{"compound": "β-silicon nitride", "system": "interstitial N (N(i)), -2 charge state, S = 1/2, symmetry close to C1", "method": "DD-PBE0 on HSE06 geometries", "remark": "this charge is never the stable one", "integrated spin density summed over all N sites [electrons]": 1.00, "integrated spin density summed over all Si sites [electrons]": 0.00}
{"compound": "sinoite (disilicon dinitride oxide)", "system": "silicon–oxygen divacancy (V(Si)–V(O)), -3 charge state, S = 1/2, symmetry close to C1", "method": "DD-PBE0 on HSE06 geometries", "integrated spin density summed over all N sites [electrons]": 0.26, "integrated spin density summed over all O sites [electrons]": 0.02, "integrated spin density summed over all Si sites [electrons]": 0.72}